DFT results

tungsten silicide (WSi₂) (I4/mmm, tetragonal), isolated [001] nanowire with a diameter of 0.44 nm, made, 9 atoms per unit cell, composition W₃Si₆ by DFT-r2SCAN => proportion of bulk bonds up to 3.13 Å long missing from the unrelaxed as-cut structure 53 %, proportion of under-coordinated atoms in the unrelaxed, as-cut geometry 100 %